Relaxed structures from a DFT study of Se on Ge's site at the Lomer edge dislocation in Ge (Fd-3m)

They can include metastable forms and reference structures, such as a clean host or a free molecule. Learned potentials proposed many of the starting structures, and made any amorphous part.

The defect in the dipole's cell (Ge559Se, charge -2), relaxed in r2SCAN:
560
Lattice="19.962 -20.1924 -2.0262 19.9653 20.1924 1.9898 0 0 16.0607" pbc="T T T"
Ge 20.041 -18.036 -0.019
Ge 18.158 -16.554 -0.018
Ge 22.149 -16.592 -0.021
Ge 20.493 -12.271 -0.018
Ge 24.509 -12.275 -0.022
Ge 16.588 -12.21 -0.015
Ge 12.65 -12.097 -0.014
Ge 26.578 -10.85 -0.024
Ge 10.64 -10.767 -0.01
Ge 14.657 -10.771 -0.014
Ge 18.564 -10.79 -0.016
Ge 22.508 -10.824 -0.02
Ge 8.656 -6.769 -0.008
Ge 12.656 -6.768 -0.012
Ge 16.539 -6.602 -0.014
Ge 20.428 -6.481 -0.017
Ge 24.462 -6.452 -0.022
Ge 28.588 -6.317 -0.026
Ge 32.67 -6.325 -0.031
Ge 10.656 -5.473 -0.01
Ge 6.791 -5.261 -0.008
Ge 14.524 -5.26 -0.012
Ge 18.384 -5.056 -0.016
Ge 22.377 -5.024 -0.019
Ge 26.439 -4.958 -0.023
Ge 34.82 -4.958 -0.033
Ge 30.646 -4.788 -0.029
Ge 9.411 -1.308 -0.009
Ge 11.905 -1.307 -0.01
Ge 5.641 -0.819 -0.004
Ge 15.665 -0.82 -0.015
Ge 27.815 -0.801 -0.026
Ge 1.606 -0.744 -0.002
Ge 19.673 -0.74 -0.018
Ge 37.489 -0.693 -0.037
Ge 23.653 -0.637 -0.019
Ge 33.374 -0.564 -0.032
Ge 28.792 2.514 1.937
Ge 19.68 -19.444 1.989
Ge 22.335 -15.158 1.987
Ge 18.35 -15.135 1.99
Ge 20.392 -13.701 1.988
Ge 24.429 -13.741 1.984
Ge 16.511 -13.585 1.992
Ge 10.649 -9.428 1.997
Ge 14.668 -9.427 1.993
Ge 18.574 -9.391 1.991
Ge 22.517 -9.37 1.986
Ge 26.586 -9.349 1.983
Ge 30.615 -9.343 1.981
Ge 8.636 -8.102 2
Ge 12.663 -8.103 1.996
Ge 16.596 -7.979 1.993
Ge 20.511 -7.915 1.988
Ge 24.522 -7.921 1.983
Ge 28.601 -7.832 1.981
Ge 10.661 -4.17 1.998
Ge 6.881 -3.899 2
Ge 14.445 -3.896 1.996
Ge 18.209 -3.636 1.99
Ge 22.221 -3.555 1.96
Ge 26.365 -3.506 1.993
Ge 34.963 -3.496 1.976
Ge 30.688 -3.314 2.031
Ge 8.886 -2.597 1.999
Ge 12.435 -2.596 1.998
Ge 5.199 -2.217 2.003
Ge 16.13 -2.213 1.993
Ge 20.085 -2.139 1.986
Ge 24.175 -2.068 1.987
Ge 28.411 -2.065 1.963
Ge 37.153 -2.112 1.971
Ge 32.994 -1.987 1.979
Ge 8.279 1.972 2.002
Ge 13.014 1.972 1.996
Ge 4.105 2.113 2.006
Ge 17.156 2.123 1.992
Ge 21.122 2.181 2.004
Ge 36.045 2.217 1.972
Ge 32.353 2.59 1.968
Ge 10.647 3.241 1.998
Ge 6.304 3.494 2.002
Ge 14.974 3.509 1.994
Ge 19.045 3.638 1.992
Ge 22.911 3.765 2.017
Ge 26.818 3.886 1.967
Ge 34.359 3.897 1.975
Ge 30.546 4.13 1.965
Ge 8.625 7.823 2
Ge 12.667 7.827 1.997
Ge 16.735 7.934 1.994
Ge 20.733 7.958 1.994
Ge 24.656 7.991 1.987
Ge 28.589 8.103 1.981
Ge 10.649 9.333 1.999
Ge 14.675 9.352 1.996
Ge 18.729 9.398 1.992
Ge 22.683 9.411 1.986
Ge 26.587 9.43 1.984
Ge 24.742 13.59 1.984
Ge 16.828 13.746 1.992
Ge 20.862 13.707 1.988
Ge 22.903 15.139 1.986
Ge 18.921 15.163 1.989
Ge 24.953 2.401 2.121
Ge 27.866 -0.619 3.941
Ge 20.046 -18.035 3.997
Ge 18.165 -16.551 3.998
Ge 22.152 -16.591 3.994
Ge 20.494 -12.271 3.996
Ge 24.509 -12.275 3.992
Ge 16.588 -12.211 4
Ge 12.649 -12.101 3.997
Ge 26.579 -10.852 3.99
Ge 14.656 -10.773 3.999
Ge 18.564 -10.79 3.998
Ge 22.508 -10.824 3.993
Ge 8.657 -6.77 4.007
Ge 12.656 -6.77 4.004
Ge 16.538 -6.605 4.001
Ge 20.433 -6.472 3.986
Ge 24.451 -6.459 3.991
Ge 28.581 -6.329 3.996
Ge 32.685 -6.347 4.007
Ge 10.656 -5.473 4.006
Ge 6.792 -5.261 4.008
Ge 14.523 -5.262 4.003
Ge 18.382 -5.056 3.998
Ge 22.381 -5.005 3.979
Ge 26.426 -4.972 3.994
Ge 34.819 -4.957 3.984
Ge 30.657 -4.835 4.012
Ge 9.412 -1.307 4.006
Ge 11.906 -1.305 4.005
Ge 5.641 -0.819 4.011
Ge 15.673 -0.82 4.001
Ge 1.605 -0.743 4.013
Ge 19.694 -0.742 3.996
Ge 23.712 -0.701 4.001
Ge 37.489 -0.691 3.979
Ge 33.379 -0.558 3.984
Ge 7.872 0.555 4.009
Ge 13.442 0.561 4.002
Ge 3.762 0.695 4.014
Ge 17.54 0.71 3.996
Ge 21.565 0.77 3.997
Ge 25.595 0.806 3.968
Ge 35.608 0.821 3.981
Ge 29.342 1.294 3.986
Ge 31.838 1.307 3.981
Ge 10.646 4.775 4.006
Ge 6.44 4.956 4.01
Ge 14.844 4.964 4.003
Ge 18.885 5.058 4.004
Ge 22.831 5.128 4.039
Ge 26.731 5.254 3.984
Ge 34.463 5.261 3.982
Ge 30.585 5.447 3.972
Ge 8.598 6.307 4.008
Ge 12.692 6.313 4.005
Ge 16.805 6.473 4.003
Ge 20.803 6.547 4.013
Ge 24.721 6.613 3.99
Ge 28.598 6.765 3.985
Ge 32.585 6.754 3.978
Ge 14.682 10.849 4.004
Ge 18.743 10.843 4.001
Ge 22.693 10.805 3.995
Ge 26.594 10.771 3.992
Ge 24.67 12.219 3.992
Ge 16.744 12.286 4.001
Ge 20.762 12.281 3.996
Ge 12.678 12.359 4.006
Ge 19.108 16.596 3.997
Ge 23.09 16.556 3.994
Ge 21.211 18.04 3.995
Ge 19.682 -19.443 6.004
Ge 22.337 -15.157 6.003
Ge 18.354 -15.133 6.006
Ge 20.394 -13.698 6.004
Ge 24.43 -13.741 6
Ge 16.516 -13.581 6.01
Ge 10.648 -9.432 6.013
Ge 14.665 -9.432 6.009
Ge 18.576 -9.388 6.003
Ge 22.513 -9.372 6.002
Ge 26.581 -9.353 5.998
Ge 30.615 -9.349 5.998
Ge 8.637 -8.102 6.015
Ge 12.662 -8.105 6.011
Ge 16.593 -7.981 6.008
Ge 20.513 -7.908 5.998
Ge 24.516 -7.924 6
Ge 28.596 -7.841 6
Ge 10.658 -4.17 6.013
Ge 6.88 -3.898 6.015
Ge 14.44 -3.897 6.011
Ge 18.2 -3.639 6.006
Ge 22.18 -3.599 6.003
Ge 26.28 -3.515 6
Ge 34.948 -3.492 5.99
Ge 30.615 -3.265 5.995
Ge 8.885 -2.596 6.014
Ge 12.432 -2.597 6.012
Ge 5.197 -2.217 6.018
Ge 16.125 -2.216 6.008
Ge 20.077 -2.147 6.003
Ge 24.096 -2.111 6.008
Ge 37.145 -2.109 5.986
Ge 28.241 -1.982 5.986
Ge 32.972 -1.976 5.99
Ge 8.281 1.972 6.017
Ge 13.024 1.972 6.01
Ge 4.107 2.113 6.021
Ge 17.18 2.118 6.004
Ge 21.181 2.164 6.005
Ge 25.131 2.225 5.982
Ge 36.056 2.219 5.989
Ge 28.819 2.585 5.994
Ge 32.37 2.594 5.991
Ge 10.651 3.241 6.013
Ge 6.306 3.494 6.017
Ge 14.989 3.505 6.009
Ge 19.085 3.62 6.006
Ge 23.053 3.657 6.004
Ge 26.819 3.898 5.997
Ge 34.374 3.901 5.992
Ge 30.591 4.162 5.993
Ge 8.626 7.821 6.015
Ge 12.669 7.825 6.012
Ge 16.738 7.933 6.009
Ge 20.735 7.958 6.017
Ge 24.662 7.986 5.999
Ge 28.59 8.098 5.995
Ge 10.65 9.331 6.013
Ge 14.677 9.349 6.011
Ge 18.73 9.398 6.011
Ge 22.688 9.407 6.001
Ge 26.59 9.429 5.999
Ge 30.606 9.423 5.993
Ge 24.743 13.591 5.999
Ge 16.827 13.749 6.009
Ge 20.863 13.708 6.004
Ge 22.903 15.139 6.001
Ge 18.921 15.163 6.005
Ge 20.046 -18.035 8.012
Ge 18.166 -16.551 8.013
Ge 22.152 -16.591 8.01
Ge 20.493 -12.271 8.013
Ge 24.507 -12.275 8.008
Ge 16.592 -12.206 8.017
Ge 12.65 -12.101 8.025
Ge 26.576 -10.853 8.006
Ge 14.656 -10.772 8.021
Ge 18.569 -10.782 8.015
Ge 22.506 -10.824 8.01
Ge 8.655 -6.77 8.022
Ge 12.654 -6.771 8.018
Ge 16.535 -6.605 8.016
Ge 20.418 -6.49 8.013
Ge 24.445 -6.464 8.008
Ge 28.567 -6.326 8.004
Ge 32.663 -6.325 7.999
Ge 10.655 -5.473 8.021
Ge 6.791 -5.261 8.023
Ge 14.521 -5.262 8.018
Ge 18.379 -5.057 8.015
Ge 22.363 -5.034 8.011
Ge 26.416 -4.968 8.008
Ge 34.811 -4.954 7.997
Ge 30.617 -4.795 8.001
Ge 9.411 -1.307 8.021
Ge 11.906 -1.306 8.02
Ge 5.641 -0.82 8.026
Ge 15.673 -0.821 8.015
Ge 1.606 -0.744 8.028
Ge 19.695 -0.748 8.012
Ge 23.724 -0.697 8.012
Ge 37.49 -0.691 7.994
Ge 27.825 -0.576 8.005
Ge 33.38 -0.559 7.999
Ge 7.872 0.556 8.024
Ge 13.443 0.559 8.018
Ge 3.763 0.695 8.029
Ge 17.544 0.705 8.011
Ge 21.57 0.758 8.01
Ge 25.595 0.825 8.007
Ge 35.61 0.822 7.997
Ge 29.351 1.299 8.003
Ge 31.846 1.308 8.002
Ge 10.649 4.775 8.021
Ge 6.441 4.955 8.025
Ge 14.85 4.963 8.015
Ge 18.9 5.049 8.009
Ge 22.874 5.075 8.008
Ge 26.733 5.263 8.005
Ge 34.468 5.264 8.001
Ge 30.599 5.465 8.003
Ge 8.599 6.306 8.023
Ge 12.696 6.311 8.018
Ge 16.816 6.466 8.012
Ge 20.836 6.514 8.009
Ge 24.723 6.612 8.006
Ge 28.603 6.767 8.005
Ge 32.597 6.766 8.001
Ge 14.689 10.836 8.026
Ge 18.74 10.849 8.013
Ge 22.696 10.803 8.008
Ge 26.596 10.77 8.006
Ge 24.671 12.219 8.007
Ge 12.686 12.34 8.031
Ge 16.741 12.288 8.016
Ge 20.764 12.28 8.01
Ge 19.102 16.598 8.013
Ge 23.087 16.557 8.009
Ge 21.208 18.041 8.01
Ge 19.681 -19.444 10.019
Ge 22.335 -15.157 10.018
Ge 18.35 -15.134 10.023
Ge 20.392 -13.699 10.02
Ge 24.428 -13.741 10.016
Ge 16.513 -13.582 10.024
Ge 10.649 -9.428 10.029
Ge 14.668 -9.426 10.026
Ge 18.577 -9.387 10.028
Ge 22.514 -9.372 10.019
Ge 26.581 -9.353 10.013
Ge 30.615 -9.348 10.006
Ge 8.636 -8.102 10.03
Ge 12.663 -8.102 10.027
Ge 16.596 -7.978 10.025
Ge 20.514 -7.907 10.029
Ge 24.517 -7.924 10.018
Ge 28.596 -7.84 10.009
Ge 10.658 -4.17 10.028
Ge 6.88 -3.898 10.03
Ge 14.44 -3.897 10.026
Ge 18.198 -3.638 10.022
Ge 22.179 -3.599 10.019
Ge 26.279 -3.514 10.015
Ge 34.948 -3.493 10.005
Ge 30.616 -3.268 10.009
Ge 8.884 -2.596 10.029
Ge 12.432 -2.597 10.027
Ge 5.197 -2.217 10.033
Ge 16.124 -2.216 10.024
Ge 20.076 -2.146 10.023
Ge 24.094 -2.111 10.017
Ge 37.146 -2.11 10.001
Ge 28.242 -1.983 10.024
Ge 32.972 -1.977 10.006
Ge 8.281 1.972 10.032
Ge 13.025 1.972 10.025
Ge 4.107 2.113 10.037
Ge 17.181 2.118 10.017
Ge 21.18 2.164 10.013
Ge 25.131 2.226 10.03
Ge 36.056 2.219 10.005
Ge 28.819 2.584 10.013
Ge 32.37 2.593 10.013
Ge 10.652 3.24 10.028
Ge 6.306 3.494 10.033
Ge 14.991 3.505 10.021
Ge 19.085 3.62 10.017
Ge 23.053 3.657 10.013
Ge 26.82 3.898 10.013
Ge 34.374 3.901 10.009
Ge 30.591 4.162 10.013
Ge 8.624 7.82 10.03
Ge 12.669 7.821 10.025
Ge 16.745 7.924 10.019
Ge 20.736 7.957 10.001
Ge 24.663 7.986 10.014
Ge 28.591 8.098 10.014
Ge 10.649 9.326 10.028
Ge 14.686 9.335 10.024
Ge 18.732 9.396 10.012
Ge 22.689 9.407 10.014
Ge 26.591 9.429 10.013
Ge 30.607 9.423 10.012
Ge 24.742 13.591 10.013
Ge 20.86 13.709 10.017
Ge 16.821 13.751 10.023
Ge 22.901 15.139 10.016
Ge 18.917 15.164 10.019
Ge 20.041 -18.036 12.028
Ge 18.157 -16.554 12.029
Ge 22.148 -16.592 12.025
Ge 20.493 -12.271 12.029
Ge 24.509 -12.275 12.024
Ge 16.588 -12.21 12.032
Ge 12.65 -12.097 12.036
Ge 26.578 -10.852 12.022
Ge 10.64 -10.767 12.036
Ge 14.657 -10.771 12.033
Ge 18.564 -10.79 12.031
Ge 22.508 -10.824 12.027
Ge 8.656 -6.769 12.038
Ge 12.656 -6.768 12.034
Ge 16.539 -6.603 12.033
Ge 20.433 -6.472 12.04
Ge 24.451 -6.459 12.026
Ge 28.581 -6.329 12.013
Ge 32.685 -6.348 11.993
Ge 10.656 -5.473 12.036
Ge 6.791 -5.261 12.038
Ge 14.523 -5.261 12.034
Ge 18.383 -5.054 12.032
Ge 22.381 -5.005 12.045
Ge 26.427 -4.972 12.022
Ge 34.82 -4.96 12.008
Ge 30.657 -4.835 11.993
Ge 9.412 -1.307 12.037
Ge 11.906 -1.305 12.035
Ge 5.641 -0.82 12.041
Ge 15.672 -0.819 12.031
Ge 1.605 -0.744 12.043
Ge 19.693 -0.743 12.03
Ge 23.709 -0.699 12.022
Ge 37.49 -0.692 12.009
Ge 33.379 -0.558 12.013
Ge 7.872 0.556 12.039
Ge 13.442 0.561 12.033
Ge 3.762 0.695 12.044
Ge 17.54 0.711 12.027
Ge 21.562 0.771 12.023
Ge 25.594 0.805 12.043
Ge 35.608 0.82 12.011
Ge 29.342 1.293 12.02
Ge 31.838 1.307 12.022
Ge 10.645 4.774 12.036
Ge 6.439 4.955 12.041
Ge 14.844 4.962 12.028
Ge 18.888 5.055 12.02
Ge 22.831 5.128 11.977
Ge 26.732 5.254 12.026
Ge 34.464 5.263 12.017
Ge 30.585 5.447 12.034
Ge 8.597 6.306 12.039
Ge 12.693 6.31 12.033
Ge 16.808 6.468 12.028
Ge 20.804 6.546 12.006
Ge 24.722 6.612 12.023
Ge 28.599 6.765 12.024
Ge 32.585 6.754 12.024
Ge 14.688 10.838 12.022
Ge 18.744 10.842 12.022
Ge 22.693 10.805 12.02
Ge 26.594 10.771 12.02
Ge 24.67 12.219 12.021
Ge 12.686 12.342 12.02
Ge 16.744 12.283 12.026
Ge 20.762 12.281 12.023
Ge 19.102 16.597 12.028
Ge 23.087 16.556 12.025
Ge 21.207 18.041 12.026
Ge 27.867 -0.62 12.07
Ge 24.955 2.401 13.89
Ge 19.679 -19.445 14.035
Ge 22.334 -15.158 14.033
Ge 18.349 -15.134 14.037
Ge 20.391 -13.7 14.035
Ge 24.428 -13.741 14.031
Ge 16.511 -13.584 14.039
Ge 10.648 -9.427 14.043
Ge 14.667 -9.426 14.04
Ge 18.574 -9.391 14.039
Ge 22.517 -9.369 14.035
Ge 26.586 -9.349 14.029
Ge 30.615 -9.345 14.024
Ge 8.635 -8.101 14.045
Ge 12.663 -8.102 14.042
Ge 16.596 -7.978 14.04
Ge 20.511 -7.914 14.038
Ge 24.522 -7.92 14.034
Ge 28.601 -7.833 14.028
Ge 10.661 -4.17 14.043
Ge 6.881 -3.899 14.045
Ge 14.445 -3.895 14.041
Ge 18.21 -3.635 14.039
Ge 26.366 -3.505 14.022
Ge 34.965 -3.498 14.018
Ge 30.689 -3.312 13.973
Ge 8.886 -2.597 14.044
Ge 12.435 -2.596 14.043
Ge 5.199 -2.217 14.048
Ge 16.131 -2.212 14.039
Ge 20.088 -2.14 14.041
Ge 24.175 -2.066 14.037
Ge 28.413 -2.065 14.049
Ge 37.153 -2.113 14.015
Ge 32.996 -1.987 14.017
Ge 8.278 1.972 14.048
Ge 13.013 1.972 14.04
Ge 17.154 2.122 14.032
Ge 21.122 2.181 14.017
Ge 36.045 2.217 14.021
Ge 32.354 2.591 14.035
Ge 10.646 3.241 14.044
Ge 6.303 3.494 14.048
Ge 14.973 3.509 14.039
Ge 19.045 3.636 14.034
Ge 22.911 3.765 13.999
Ge 26.818 3.886 14.044
Ge 34.36 3.899 14.024
Ge 30.545 4.13 14.04
Ge 8.625 7.821 14.045
Ge 12.667 7.825 14.04
Ge 16.736 7.933 14.033
Ge 20.733 7.958 14.023
Ge 24.656 7.991 14.026
Ge 28.589 8.103 14.028
Ge 10.649 9.331 14.043
Ge 14.675 9.35 14.036
Ge 18.729 9.397 14.03
Ge 22.683 9.411 14.028
Ge 26.587 9.43 14.028
Ge 24.742 13.59 14.029
Ge 16.829 13.746 14.035
Ge 20.862 13.707 14.033
Ge 22.903 15.139 14.031
Ge 18.921 15.163 14.034
Ge 22.223 -3.555 14.061
Ge 4.105 2.113 14.052
Ge 28.792 2.513 14.071
Ge 13.436 0.562 16.048
Ge 17.525 0.716 16.043
Ge 21.507 0.813 16.041
Ge 35.603 0.814 16.027
Ge 29.313 1.123 16.034
Se 25.328 1.185 16.037
Ge 31.819 1.288 16.031
Ge 14.839 4.968 16.046
Ge 18.877 5.063 16.041
Ge 22.824 5.134 16.038
Ge 26.721 5.27 16.036
Ge 34.462 5.262 16.03
Ge 30.586 5.455 16.033
Ge 12.689 6.315 16.049
Ge 16.799 6.479 16.045
Ge 20.798 6.55 16.039
Ge 24.712 6.623 16.036
Ge 28.597 6.769 16.035
Ge 32.587 6.758 16.031
Ge 14.683 10.846 16.046
Ge 18.743 10.841 16.042
Ge 22.692 10.804 16.038
Ge 26.593 10.771 16.036
Ge 24.669 12.219 16.037
Ge 16.744 12.284 16.044
Ge 20.761 12.281 16.04
Ge 12.678 12.357 16.047
Ge 19.108 16.596 16.043
Ge 23.09 16.556 16.04
Ge 21.211 18.04 16.041
Ge 7.872 0.555 16.055
Ge 3.762 0.695 16.059
Ge 10.644 4.776 16.051
Ge 6.439 4.956 16.056
Ge 8.597 6.308 16.053
